DFT results

Task: estimate the r2SCAN meta-GGA result for Zr31NbGa16 (space group Fmm2).
Answer: crystal density 6.90 g/cc, E_hull (compound itself excluded from the hull) 3 meV atom⁻¹, atomisation energy per atom 5.27 eV atom⁻¹ and D(EF) 0.79 per eV per atom

Task: estimate the r2SCAN meta-GGA result for orthorhombic Al₂CrMoB₂ (space group Amm2, orthorhombic).
Answer: rigidity modulus 153 GPa and E-modulus 370 GPa